First-principles data

AlGeMn2 (P4/mmm) by r²SCAN -> bulk modulus 101 GPa
In2Sb2TeZn (P3m1) by r²SCAN+rVV10 -> bulk modulus 41 GPa